First-principles data

When YGeTe3 [P-31m] is calculated with r2SCAN+D3(BJ), the volume per atom is 33.7 Å^3/atom. When In4AlPAs4 [I-4m2] is calculated with HISS, the calculated lowest direct bandgap is 1.338 eV. We ran DFT-r2SCAN on NiSi2 (nickel disilicide) [Fm-3m] ((001) in-plane biaxial strain of -1%) and found that its ab-plane ρ × λ is 14.27 10⁻¹⁶ Ω m², its ρ_0 × λ (∥ c) is 13.18 10⁻¹⁶ Ω m², its energy relative to the unstrained structure is 1.380 meV/atom and its average in-plane normal stress (+ tensile, − compressive) is -1.731 GPa. We ran HSE12s on TiV3C2N2 [I4/mmm] (keeping the TiNb3C2N2 lattice) and found that its calculated band gap is 0.00 eV.